Calculated properties

| crystal | space group | case | functional | remark | result |
|---|---|---|---|---|---|
| Ba₂GeSiZn₂ | P6̄m2 | - | PBEsol | - | density of states within about 0.4 eV of the Fermi level 0.427 states/eV per atom |
| Ge₂IrNiSi₂ | R3̄m | neutral iridium-site vacancy, 24 atoms per supercell | HISS | - | density of states within about 0.4 eV of the Fermi level 0.239 states/eV per atom |
| Ta3W3S6SbTe5 | Cm | middle pair | r²SCAN+D3(BJ) | - | density of states within about 0.4 eV of the Fermi level 0.316 states/eV per atom |
| Nb2MoAl9 | C2/m | Ga substituting for Al (site 5 of 5), 1 in 27 | PBEsol | doubtful: the cells may differ in a second way, such as a distortion that only some of them made, so their differences needn't come from the stated change | density of states within about 0.4 eV of the Fermi level 0.268 states/eV per atom; net spin moment of the cell 0.000 μB; largest spin moment on one atom 0.000 μB |
| AgAl₂Zr₂ | P4/mbm | neutral silver antisite on the aluminum site, 40 atoms per supercell | HSE06 | - | density of states within about 0.4 eV of the Fermi level 0.382 states/eV per atom |
| MnNi₂Zn | Fm3̄m | - | PBEsol | - | density of states within about 0.4 eV of the Fermi level 0.616 states/eV per atom; spin polarisation near the Fermi level -22.01 %; largest spin moment on one atom 3.252 μB |
| Mg₂Mo₃O₈ | P6₃mc | molybdenum-site vanadium, substituted fraction x = 1/6 | PBEsol | doubtful: the cells may differ in a second way, such as a distortion that only some of them made, so their differences needn't come from the stated change | density of states within about 0.4 eV of the Fermi level 0.231 states/eV per atom |
| Al₃NiTa₂ | R3̄m | nickel-site gold, substituted fraction x = 1/4 | PBEsol | - | density of states within about 0.4 eV of the Fermi level 0.481 states/eV per atom |
| Al₃Cu₁₂Li | Im3̄m | - | r²SCAN | - | density of states within about 0.4 eV of the Fermi level 0.285 states/eV per atom; energy of mixing from LiCu3 and AlCu3 in the Pm-3m structure -12.21 meV/atom |
| Al₄Pd₅Sc | P4/mmm | scandium-site tungsten, substituted fraction x = 1/4 | r²SCAN | - | density of states within about 0.4 eV of the Fermi level 0.450 states/eV per atom |
| CaAl2Si2 | P63/mmc | - | r²SCAN+rVV10 | - | density of states within about 0.4 eV of the Fermi level 0.155 states/eV per atom |
| Ag₈In₃Sr₃ | C2/m | - | r²SCAN+D3(BJ) | - | density of states within about 0.4 eV of the Fermi level 0.429 states/eV per atom |
| ZrIrGa5 | P4/mmm | neutral Ir vacancy, 28-atom cell | PBEsol | - | density of states within about 0.4 eV of the Fermi level 0.368 states/eV per atom |
| La3In4Ge | I4/mcm | Sn substituting for In, 1 in 16 | HSE03 | doubtful: the cells may differ in a second way, such as a distortion that only some of them made, so their differences needn't come from the stated change | density of states within about 0.4 eV of the Fermi level 0.507 states/eV per atom |
| AgHf₂S₄ | Fd3̄m | silver-site gold, 12.5% Au doping | r²SCAN+SOC | - | density of states within about 0.4 eV of the Fermi level 0.357 states/eV per atom |
| S₇SeTaW₃ | Pm | neutral copper interstitial, 24 atoms per supercell | r²SCAN+D3(BJ) | - | density of states within about 0.4 eV of the Fermi level 0.127 states/eV per atom |
| Ag₅In | R32 | indium-site magnesium, substituted fraction x = 1/4 | HSE06 | doubtful | density of states within about 0.4 eV of the Fermi level 0.222 states/eV per atom |
| Ti2WRu | P4/mmm | neutral Ru-on-W antisite, 32-atom cell | PBEsol | - | density of states within about 0.4 eV of the Fermi level 0.742 states/eV per atom |
| AuPt₂Zn₆ | C2/m | - | r²SCAN | - | density of states within about 0.4 eV of the Fermi level 0.252 states/eV per atom |
| HfSe₆TiV | - | neutral selenium-site vacancy (next to 2 Hf and 1 Ti) in a sheet, 27 atoms per supercell | PBEsol | - | density of states within about 0.4 eV of the Fermi level 0.407 states/eV per atom; spin polarisation near the Fermi level 43.76 %; net spin moment of the cell 4.911 μB; largest spin moment on one atom 1.303 μB |
| CaAg8Zn4 | C2/m | neutral Ca interstitial, 26-atom cell | HSE06 | - | density of states within about 0.4 eV of the Fermi level 0.280 states/eV per atom |
| C₈Nb₃Si₅ | P3m1 | silicon-site antimony (site 5 of 5), 20% Sb doping | HSEsol | - | density of states within about 0.4 eV of the Fermi level 0.231 states/eV per atom |
| hR24-tungsten triboride | - | boron-site carbon, substituted fraction x = 1/24 | PBEsol | - | density of states within about 0.4 eV of the Fermi level 0.126 states/eV per atom |
| CaSi₂SrZn₂ | P3̄m1 | neutral silicon self-interstitial, 24 atoms per supercell | OFR2 | - | density of states within about 0.4 eV of the Fermi level 0.335 states/eV per atom |
| MgPdPt₄Sb | P4/mmm | neutral antimony antisite on the platinum site, 28 atoms per supercell | PBEsol | - | density of states within about 0.4 eV of the Fermi level 0.340 states/eV per atom |
| O₆PbRu₂Sn | R3 | ruthenium-site chromium (site 1 of 2), substituted fraction x = 1/6 | r²SCAN+rVV10 | - | density of states within about 0.4 eV of the Fermi level 0.379 states/eV per atom; spin polarisation near the Fermi level -72.94 %; net spin moment of the cell 7.997 μB; largest spin moment on one atom 2.542 μB |
| Hf₂YZn₆ | P6/mmm | neutral yttrium antisite on the zinc site, 27 atoms per supercell | r²SCAN | - | density of states within about 0.4 eV of the Fermi level 0.501 states/eV per atom |
| IrSn | P-3m1 | - | HSEsol | - | density of states within about 0.4 eV of the Fermi level 0.277 states/eV per atom |
| Pt2Cu4Al9 | R3 | Au substituting for Pt (site 2 of 2), 1 in 4 | HSE06 | - | density of states within about 0.4 eV of the Fermi level 0.199 states/eV per atom |
| Sc2ZnGa | P4/mmm | Pb substituting for Ga, 1 in 8 | PBEsol | - | density of states within about 0.4 eV of the Fermi level 0.637 states/eV per atom |
| Pd7Ni | Fm-3m | neutral H interstitial, 32-atom cell | r²SCAN+rVV10 | - | density of states within about 0.4 eV of the Fermi level 1.194 states/eV per atom; spin polarisation near the Fermi level -42.65 %; largest spin moment on one atom 1.150 μB |
| LaPt₈Sr₃ | Cm | neutral strontium-site vacancy (next to 3 La, 12 Pt and 1 Sr), 36 atoms per supercell | r²SCAN | - | density of states within about 0.4 eV of the Fermi level 0.552 states/eV per atom |